Simulation summary

formula	case	theory	nuclear quadrupole coupling constant (NQCC) of gallium-69 [MHz]	spin density integrated over the atom's Voronoi cell [electrons]
wurtzite gallium nitride	N-Ge pair (N_i–Ge_Ga), charge +1, spin 1/2, about C1 symmetry, nucleus: Ga with 4 N at 1.90 to 1.93 Å, 1.9 Å from the atom with the most spin	DD-PBE0 on HSE06 geometries	23.6	0.011